Simulation summary

ThAu2(11-22) surface (P6/mmm)
functional: r2SCAN meta-GGA
surface energy σ: 1.2 J/m^2

Heusler Cu2ZrAl(111) surface (Fm-3m)
functional: r2SCAN meta-GGA
surface energy σ: 1.9 J/m^2

LaIr2Al2(101) surface (P4/nmm)
functional: r2SCAN meta-GGA
surface energy σ: 1.6 J/m^2

LaSi2P2N7(100) surface (Pmn2_1)
functional: r2SCAN meta-GGA
surface energy σ: 2.0 J/m^2

Nb5Si3(101) surface (I4/mcm)
functional: DFT (PBE)
surface energy σ: 2.5 J/m^2

TiRh3H (Pm-3m), (100) surface
functional: r2SCAN+rVV10
surface energy σ: 2.8 J/m^2

LiIr (P-6m2), (0001) surface
functional: DFT (PBE)
surface energy σ: 1.3 J/m^2

PaOs3(221) surface (Pm-3m)
functional: DFT (PBE)
surface energy σ: 1.9 J/m^2